Compound & Case & Method & Remark & NQCC C_Q for ¹⁷O [MHz] \\
\hline
underdense amorphous InGaZnO$_4$ of density 5.24 g/cm³ & O atom (bonded to 1 In, 1 Ga and 1 Zn; 3.53 Å from the defect) at an O vacancy holding two H (charge +2; as one H on metal and a hydroxyl; the missing O was bonded to 2 Ga and 2 Zn; nearest metals Ga at 1.8 Å, Ga at 1.9 Å, Zn at 2.6 Å, Zn at 3.4 Å and Zn at 3.6 Å) & HSE06 on r2SCAN geometries & such values missed their lab check; a learned potential made the glass; includes a lasting rearrangement of the glass & 4.67 \\